low-cristobalite SiO2(101) carrying 4.9 single (Q³) SiOH groups per 100 Å², reaction O-GaMe2* + glycol → O-GaMe(OCH2CH2OH)* + CH4 (co-reactant's ligand exchange; following O-H* + GaMe3 → O-GaMe2* + CH4; the grafted Ga is bonded to one O and one OH of the surface), calculated in a cell of 1.63 square nanometers
functional: HSE06-D3(BJ)//r2SCAN+rVV10 with a CCSD(T) cluster correction
remark: r2SCAN+rVV10 missed its lab check on barriers
E_act (adsorbed reactants → TS): 1.55 eV
saddle-point energy relative to the reactant asymptote: 0.32 eV
reverse barrier from the adsorbed products: 1.37 eV